Si(100) (2×1) surface with two H per dimer, one on each dimer atom, reaction Si-H* + SiMe3Cl → Si-Cl* + SiHMe3 (ligand's swap with surface hydrogen), lateral cell area of 1.18 nm² / HSE06-D3(BJ)//r²SCAN+rVV10 (remark: not checked against measurements) / adsorption energy before reaction (negative if bound): -0.43 eV / reaction energy (from the separated reactants to the separated products): 0.17 eV / reaction energy (from the separated reactants to the adsorbed products, before desorption): -0.20 eV / desorption energy of the gaseous product: 0.37 eV
amorphous SiO2 surface with 1.4 free OH/nm², etch step (*O)3Si(OH) + HF(g) → (*O)2SiF(OH) + *OH (HF breaking the Si-O back bond), scission of the 1.64 Å bond at the Si with starting Si-O bonds of 1.62, 1.64, 1.64 and 1.66 Å, in-plane cell area 1.45 nm² / HSE06-D3(BJ)//r²SCAN+rVV10 with a ωB97M-V cluster correction (remark: not checked against measurements; a lower adsorbed state, with the proton already passed, may exist; one patch of a glass that a learned potential made; one site of one small amorphous model; the surface is metastable, as it has a lower form) / adsorption energy before reaction (negative if bound): -0.57 eV